1. initially bare Al(110), then modified (added F: 17.8 per nm²), recoil ejection of F from the surface, kick along the outward normal to the F atom, which has 2 F-Al bonds to the surface and is outermost, 0.90 nm² cell at 0 K, one trajectory after a recoil of 10.02 eV: r2SCAN molecular dynamics (remark: the fragment may still share charge with the slab where its flight was stopped) outward normal displacement of F at t = 5.48 fs 0.54 Å, outward normal displacement of F at t = 11.65 fs 1.07 Å, outward normal displacement of F at t = 17.64 fs 1.51 Å, outward normal displacement of F at t = 26.08 fs 2.05 Å, outward normal displacement of F at t = 36.04 fs 2.58 Å, outward normal displacement of F at t = 45.6 fs 3.02 Å